[r2SCAN+rVV10 with HSE06 band edges] Fd-3m Bi2Ir2O7(111) on P-3m1 La2O2Se(0001) (remark: this method failed a lab check: a barrier's change between two metals on one substrate): electron Schottky barrier = 2.54 eV, hole Schottky barrier = 0.72 eV
[r2SCAN+rVV10] LaPt2(110) [Fd-3m] deposited on MgTe2(110) [Pa-3]: minimum distance across the interface d_min = 2.61 angstrom, interfacial dipole shift = -1.31 eV
[dielectric-dependent PBE0] amorphous Si2Ta2O9 on monolayer MoS2 (remark: a learned potential made the glass; this method failed its lab check): computed insulator bandgap Eg = 6.758 eV
[r2SCAN with HSE06 band edges] V3Ir on Si(111) (remark: this method failed its lab check): electron Schottky barrier = 0.53 eV, hole Schottky barrier = 0.58 eV
[HSE06+SOC] GaN/In0.1875Al0.0625Ga0.75N on ZnO(0001) (remark: this method failed a lab check: barrier for holes): band offset VBM(first layer) − VBM(second layer) = -0.068 eV
[HSE06+SOC] AlAs0.875Sb0.125/AlAs interface on AlAs0.875Sb0.125(001): band offset CBM(second layer) − CBM(first layer) = -0.047 eV, band offset VBM(first layer) − VBM(second layer) = 0.201 eV, computed Eg(first layer) = 1.745 eV, computed Eg(second layer) = 1.898 eV
[r2SCAN+rVV10] F-43m InAs(100) on P42/nmc HgI2(001): interface separation energy = 0.34 J m-2, minimum distance across the interface d_min = 3.34 angstrom, interfacial dipole shift = 0.41 eV
[r²SCAN] substitutional Bi on the Si site at the CoSi2(001)/Si(001) interface with half an atomic plane of Co, 1.69×10¹⁴ per cm² (remark: an idealized interface; this method failed its lab check): change in electron barrier height upon doping = -0.02 eV
[r2SCAN+rVV10] Ni2B(101) [I4/mcm] deposited on YSi2(001) [I41/amd]: interface separation energy = 4.44 J m-2, minimum distance across the interface d_min = 2.11 angstrom, contact potential = 0.48 eV
[r2SCAN+rVV10 with HSE06 band edges] monolayer SnSe2 on HfTe2 (remark: this method failed a lab check: a barrier's change between two contacts, against spectra): electron Schottky barrier = 0.212 eV, hole Schottky barrier = 1.223 eV
[r2SCAN+rVV10] SiC(110) [F-43m] deposited on Ga2AsP(112) [P-4m2] [zincblende (110)]: interface separation energy = 2.13 J m-2, minimum distance across the interface d_min = 1.92 angstrom, interfacial dipole shift = 0.21 eV
[r2SCAN+rVV10 with HSE06 band edges] TiN(100) [Fm-3m]/Sr2TiO4(001) [I4/mmm] (remark: this method failed a lab check: a barrier's change between two metals on one substrate): electron Schottky barrier = 0.16 eV, hole Schottky barrier = 3.37 eV
[r2SCAN+rVV10] I4/mcm Ta2B(101) on Pm-3m CsHgF3(100): minimum distance across the interface d_min = 2.00 angstrom, interfacial dipole shift = -0.73 eV
[r2SCAN+rVV10] rock salt-structured NaCl(110) covered by Tl(0001) (remark: this method failed a lab check: a work of adhesion's change between two substrates): work of interfacial separation per unit area = 0.30 J m-2, work of adhesion (limited to the metal's work of cohesion) = 0.30 J m-2, contact angle = 112 deg
[r2SCAN+rVV10] TiAl3(112) [I4/mmm] deposited on AlPO4(10-10) [P3121] (remark: this method failed a lab check: work of separation): interface separation energy = 0.60 J m-2
[r2SCAN+rVV10] lithium metasilicate-structured Li2SiO3(100) covered by Mo(110) (remark: this method failed a lab check: a work of adhesion's change between two substrates): work of interfacial separation per unit area = 0.63 J m-2, work of adhesion (limited to the metal's work of cohesion) = 0.63 J m-2, contact angle = 144 deg
[r2SCAN+rVV10 with HSE06 band edges] C(110) [Fd-3m] on TiNiSn(110) [F-43m]: band offset VBM(film) − VBM(substrate) = -0.01 eV, band offset CBM(film) − CBM(substrate) = 4.70 eV
[r²SCAN] ScH2/AlN(10-10): specific interfacial energy = 2.07 J m-2
[r2SCAN+rVV10 with HSE06 band edges] TlErS2(0001) [R-3m] on ScVO4(100) [I41/amd] (remark: 4f levels left out): band offset VBM(film) − VBM(substrate) = 3.96 eV, band offset CBM(film) − CBM(substrate) = 1.63 eV
[r²SCAN] RhSi/Si(110), with segregated Pt: specific interfacial energy = 0.82 J m-2
[r2SCAN+rVV10] MoN-ended δ-MoN-structured MoN(11−20) covered by Re(0001): work of interfacial separation per unit area = 4.38 J m-2, work of adhesion (limited to the metal's work of cohesion) = 4.38 J m-2, contact angle = 69 deg, equilibrium interface separation deq = 1.99 angstrom
[r2SCAN+rVV10] molybdenum disilicide-structured WSi2(101) covered by RuAl(110): equilibrium interface separation deq = 1.88 angstrom
[r2SCAN+rVV10] Pm-3m VRh3(110) on Fd-3m MgSc2S4(110): minimum distance across the interface d_min = 2.24 angstrom, interfacial dipole shift = 0.12 eV
[HSE06] I-42d CuInSe2(101) on I-42d CdGeAs2(101), fit 2 (remark: this method missed its lab check): band offset VBM(film) − VBM(substrate) = -0.62 eV, band offset CBM(film) − CBM(substrate) = -0.34 eV